| Crystal | Symmetry | Case | Functional | Remark | Highest Γ-point phonon frequency [1/cm] |
|---|---|---|---|---|---|
| AgCs<sub>3</sub>K<sub>2</sub>Sb<sub>2</sub> | No. 166 | (0001) biaxial strain, ε = -1.5% | r2SCAN meta-GGA | without LO-TO splitting | 176 |
| AlB<sub>3</sub>Ga<sub>3</sub>N<sub>7</sub> | No. 160 | at 4 gigapascals | DFT (PBEsol) | without LO-TO splitting | 1211 |